near-interfacial V_O in an amorphous HfO2/Al2O3 bilayer, both layers amorphous (1.9 Å into the amorphous Al2O3 from interface 1, total charge +1, reaction: H in the O vacancy → the vacancy + H on a nearby anion) was studied in DFT-HSE06 (remark: one path at one site in one model; not checked against measurements), where its forward reaction barrier equals 3.33 eV, its back-reaction barrier, E_b,rev equals 1.11 eV and its energy difference between final and initial states, E_f − E_i equals 2.23 eV.
Within r2SCAN ΔSCF on r2SCAN+rVV10 geometries, a surface Zr atom (bonded to 7 O, and to F of the adsorbate; 1.6 Å below the adsorbate-free surface's top heavy atom) beside reacted SiF4 (split into F3Si (on O and Zr) and F (on Zr)) on pristine (-111) facet of m-ZrO2 (coverage 0.75 per nm²) (remark: its lab check passed, but had no case like this; its calibration, in a metal, may not carry over; other products may be lower; less sure for a transition metal in a compound) is found to have a Zr 3d5/2 core ionization energy (relative to the vacuum level of the surface with no adsorbate, calibrated using one experimental peak) of 186.99 eV.
Within r2SCAN+rVV10, the reaction AcOH → OAc* + H* (by O-H scission; AcOH = acetic acid) on a-Al2O3 (7.2 OH/nm²) (1.11 nm² cell) (remark: this method missed its lab check on barriers; one patch of a glass that a learned potential made; the slab has a lower form) is found to have an apparent activation energy relative to the separated reactants of -1.16 eV.
Within rev-vdW-DF2, the reaction Ir(cyclo[CCHCHCHCH])(CH2CHCHCH2)* → Ir(CH2CHCHCH2)* + cyclo[CCHCHCHCH]* on Ir(211) (remark: this method missed its lab check) is found to have an E_a from the adsorbed reactant of 1.44 eV.
the scission of the Si-N bond of Si(OH)2F-NHSiH3 (a Si3N4 model cluster) by HF2⁻ in aqueous solution (3 further explicit waters, etchant at 1 mol/L, associative path) was studied in B3LYP-D4/C-PCM (remark: this method missed its lab check; ωB97M-V's Si-N barriers are far below those from measured etch rates), where its Gibbs free energy increase at 25 °C between the two points that define the ωB97M-V barrier equals 37.9 kJ mol⁻¹.
An In atom (with a share of the trapped electrons; neighbours O at 2.08, 2.09, 2.24 and 2.29 Å; nearest metal Zn at 2.58 Å; 1.68 Å from the defect) at an O vacancy (charge 0; the missing O was bonded to 3 In and 1 Zn; nearest metals In at 1.7 Å, Zn at 1.8 Å, In at 2.2 Å, In at 3.0 Å and In at 3.3 Å) in amorphous indium-zinc oxide (2:1 In:Zn) was studied in DFT-r2SCAN (remark: not checked against measurements; a learned potential made the glass; it may ionize in a larger cell; with the core hole its sign may differ), where its initial-state contribution to the In 1s binding energy shift from the average over In atoms in the defect-free film equals -0.09 eV and its In 1s BE shift (initial state only, same atom, defective minus pristine) equals 0.36 eV.
Within ωB97M-V without VV10//ωB97X-D3(BJ), gaseous HfI3 (name: hafnium triiodide) is found to have a dipole moment of 0.01 D.
the Cl⁻ + SiHBr2⁺ ion-pair channel of gas-phase SiHClBr2 under electron impact was studied in PBE0-D3(BJ)//ωB97X-D3(BJ) (remark: not checked against measurements), where its E_th (thermochemical, 0 K) equals 8.70 eV.
The reaction MoO2(acac)2 → C10H13MoO6* + H* (by C-H scission; MoO2(acac)2 = bis(acetylacetonato)dioxomolybdenum) at a full inhibitor layer of acetylacetone (enol) (bound by Hacac → C5H7O2* + ½ H2; 3.3 per nm²), less one molecule per cell, on clean Mo(110) (1.54 nm² cell) was studied in r2SCAN+rVV10 (remark: not checked against measurements; the inhibitors move aside, over an unknown barrier), where its apparent activation energy relative to the separated reactants equals -2.33 eV, its ΔE‡ (from the adsorbed state) equals 0.62 eV, its change in transition-state energy due to the inhibitor (inhibited − uninhibited, most favorable site on each) equals 4.21 eV and its reaction energy to the adsorbed products, relative to the separated reactants equals -3.04 eV.
gaseous GaMeBr (name: bromo(methyl)gallium) was studied in r2SCAN-D4//ωB97X-D3(BJ) (remark: not checked against measurements), where its ionization energy without geometry relaxation equals 8.04 eV, its IE_ad equals 6.97 eV, its electron affinity at the fixed neutral geometry equals 1.32 eV, its electron affinity E(optimized neutral) − E(optimized anion) equals 1.83 eV and its vertical detachment energy of the anion equals 2.22 eV.
Within rev-vdW-DF2, Al(CH3CH(CH2)CH3)3I* → Al(CH3CH(CH2)CH3)3* + I* on the Al/Sc-terminated Al3Sc(111) surface (remark: this method missed its lab check; an adsorbate has partly split) is found to have an E_a from the adsorbed reactant of 0.18 eV.
Within r2SCAN+rVV10, TiCl4 on an unpassivated Ge(100) wafer surface, p(2×2) with buckled dimers (coverage 0.78 per nm², intact) is found to have a substrate deformation energy E_def,sub of 0.36 eV, an adsorbate distortion energy of 1.61 eV, an adsorbate-surface interaction energy relative to the deformed fragments of -3.12 eV, an E_ads,nl (nonlocal dispersion part of the adsorption energy) of -0.45 eV, a ΔZPE_ads of 0.01 eV and a highest harmonic wavenumber of the adsorbate of 459 cm⁻¹.
Within optB88-vdW//rev-vdW-DF2, NH3* + F* → NH2* + HF* on γ-TiAl(110) (Al termination) (remark: the same calculation in rev-vdW-DF2 missed its lab check; a lower minimum lies just before the saddle) is found to have an activation energy relative to the separately adsorbed reactants of 1.57 eV.
Within transition-state theory on optB88-vdW//r2SCAN+rVV10, benzoic acid adsorbed on bare Cu(111) (0.88 nm² cell) (remark: not checked against measurements) is found to have an activation energy of non-dissociative desorption at 250 °C (Arrhenius) of 0.74 eV, a base-10 logarithm of the rate constant for desorption of the intact molecule in s⁻¹ at 150 °C of 8.2, a base-10 logarithm of the rate constant for desorption of the intact molecule in s⁻¹ at 250 °C of 9.9, a base-10 logarithm of the rate constant for desorption of the intact molecule in s⁻¹ at 350 °C of 11.0 and a base-10 logarithm of the rate constant for desorption of the intact molecule in s⁻¹ at 450 °C of 11.8.
Within r2SCAN with spin–orbit coupling, NbSiAs (#129) (r2SCAN structure) is found to have an average carrier speed at the Fermi level of 4.39 ×10⁵ m/s.
Within HSE06 ΔSCF on r2SCAN+rVV10 geometries, a surface Si atom (bonded to 3 Si, and to O of the adsorbate; 0.4 Å below the adsorbate-free surface's top heavy atom) beside reacted Si(OEt)4 (split into C6H15O3Si (on Si) and C2H5O (on Si)) on clean (100) surface of silicon with p(2×2) ordering of buckled dimers (coverage 0.85 per nm²) (remark: its lab check passed, but had no case like this; other products may be lower) is found to have a Si 2p3/2 core ionization energy (relative to the vacuum level of the surface with no adsorbate, calibrated using one experimental peak) of 105.70 eV and a Si 2p3/2 chemical shift referenced to the substrate's own Si 2p3/2 line of 1.41 eV.
Within ωB97M(2)//PBE0-D3(BJ), the gas-phase reaction IrH(CO)4 → Ir(CO)4 + H (remark: not checked against measurements) is found to have an enthalpy of reaction at 298 K of 317.6 kJ mol⁻¹.
A Ga atom (with a share of the trapped electrons; neighbours O at 1.86, 1.93 and 2.11 Å; H at 2.04 Å; nearest metal Ga at 2.44 Å; 1.5 Å from the defect) at an O vacancy holding one H (charge -1; as H on metal; the missing O was bonded to 3 Ga; nearest metals Ga at 1.5 Å, Ga at 1.7 Å, Ga at 2.2 Å, Ga at 2.9 Å and Ga at 3.4 Å) in amorphous Ga2O3 was studied in DFT-r2SCAN (remark: such values missed their lab check; a learned potential made the glass; metals trap two of the electrons, and in HSE06 such forms are almost never as stable as charge +1; includes a lasting rearrangement of the glass), where its C_Q(⁷¹Ga) equals -39.0 MHz and its quadrupolar asymmetry parameter η_Q equals 0.58.
gaseous MoCp2F (name: bis(cyclopentadienyl)fluoromolybdenum) was studied in ωB97X-D3(BJ), where its zero point energy (ZPE) equals 4.710 eV.
HBr adsorbed on Si-terminated Mo5Si3(110) was studied in rev-vdW-DF2 (remark: this method missed its lab check), where its adsorbate binding energy (negative = attractive) equals -0.31 eV.
the As + Pb system (two neutral atoms in free space) (lowest electronic state found, relative to the separate atoms) was studied in scalar-relativistic LDA (remark: not checked against measurements; lacks spin-orbit coupling, which matters here), where its interaction energy ΔE_int at 1.8 Å equals 2.770 eV, its interaction energy ΔE_int at 2 Å equals -1.491 eV and its interaction energy ΔE_int at 2.2 Å equals -3.043 eV.
Within optB88-vdW//rev-vdW-DF2, SiF4 adsorbed on Si-terminated CoSi2(111) (remark: the same calculation in rev-vdW-DF2 missed its lab check) is found to have an adsorbate binding energy (negative = attractive) of -0.28 eV and an E_f [HF(g)/SiH4(g)/H2(g) reference] of -5.64 eV.
the gas-phase reaction AlBr3(AsH3) → AlBr3 + AsH3 was studied in a collision-limit estimate on PBE0-D3(BJ) (remark: not checked against measurements), where its log10 of the upper limit to the high-pressure-limit rate constant (s⁻¹) at 200 °C equals 9.9, its log10 of the upper limit to the high-pressure-limit rate constant (s⁻¹) at 300 °C equals 11.2 and its log10 of the upper limit to the high-pressure-limit rate constant (s⁻¹) at 400 °C equals 12.1.
intermetallic Pt2Al (#51) (r2SCAN structure, axes b < c < a) was studied in r2SCAN + Boltzmann transport with a constant relaxation time (remark: this method missed its lab check on Hall coefficients for a constant mean free path; the mean Hall coefficient's sign depends on the scattering that is assumed), where its low-field ordinary Hall constant at 295 K for a field applied along the a direction (positive if hole-like) equals -14.3 ×10⁻¹⁰ m³/C, its weak-field ordinary Hall coefficient at 295 K with the magnetic field along the b axis equals -12.1 ×10⁻¹⁰ m³/C, its low-field ordinary Hall coeff. (295 K, B ∥ c, n-type negative) equals 2.77 ×10⁻¹⁰ m³/C and its low-field ordinary Hall constant at 295 K, averaged over field directions (positive if hole-like) equals -7.86 ×10⁻¹⁰ m³/C.